1. Ta2Nb2C3, (11-20) film, about 8 Å thick (on the ordered crystal's own axes), with W for the outermost Ta: DFT-r2SCAN density of states N(E) averaged over approximately E_F ± 0.2 eV 0.480 states/eV per atom
2. Ba3SnN in P6_3/mmc: PET-OMAD-S (machine-learned potential) mean atomic volume 33.4 Å³/atom
3. La2Ir4CuP3 in P-4m2, substitutional calcium impurity at the lanthanum site, substitution level 1/6: DFT-r2SCAN substitutional energy 0.80 eV
4. ZrV4W in F-43m: HSEsol density of states N(E) averaged over approximately E_F ± 0.4 eV 0.932 states/eV per atom
5. TaW6(10-10) surface in R-3, t_film = 6.8 Å: PET-MAD-S 1.6 (machine-learned potential) surface energy 3.59 J m⁻²
6. Cd6ZnS4Se3 in R3m, substitutional phosphorus impurity at the sulfur site (site 3 of 4), substitution level 1/12: AM05 (remark: doubtful: it includes the strain energy of another functional's geometry) substitutional energy 2.36 eV
7. InAsS4 in I-4, substitutional cadmium impurity at the indium site, substitution level 1/5: DFT-r2SCAN substitutional energy 1.62 eV
8. K3NiO2 in P42/mnm: DFT-r2SCAN theoretical energy band gap 0.84 eV
9. Sr2MnO3Cl in P4/nmm: DFT-HSE06 maximum local spin moment 3.432 μB
10. CeCoGe in P4/nmm: DFT-r2SCAN density of states N(E) averaged over approximately E_F ± 0.2 eV 1.325 states/eV per atom, spin polarization P close to the Fermi level 64.84 %, maximum local spin moment 0.747 μB
11. Co3Pt4Ni in I4/mmm: DFT-r2SCAN net spin moment 1.08 μB per atom
12. MoCoGe4 in Pmc2_1, neutral molybdenum vacancy defect, 24-atom supercell, elemental reference states: MACE-MPA-0 (machine-learned potential) formation enthalpy 1.14 eV
13. Al2AsSb in R-3m, neutral Al vacancy, 28-atom cell: DFT-r2SCAN mean radial displacement of the defect's first coordination shell (positive outward) -0.090 angstrom, maximum host-atom displacement 0.399 angstrom
14. Pd5SnSe2, isolated sheet: DFT-r2SCAN vacuum work function 5.01 eV
15. SrScCuTe3 in P21/m, (010) surface, 8.4 Å film: DFT-HSE06 theoretical lowest direct bandgap 2.061 eV
16. rubidium carbodiimide in C2/m, neutral rubidium self-interstitial, 35-atom supercell, elemental reference states: SOGGA11 (remark: doubtful: it includes the strain energy of another functional's geometry) formation enthalpy 6.12 eV